When an ordered monolayer of the phosphonic acid C2H7O3P (R-PO(OH)2 → RPO3H* + ½ H2, R = ethyl) on clean Cu(111) (3.64 molecules per nm², 1 per cell) is calculated with optB88-vdW on rev-vdW-DF2 geometries (remark: not checked against measurements; noisy by about 0.05 eV), the work function of the bare surface is 5.08 eV.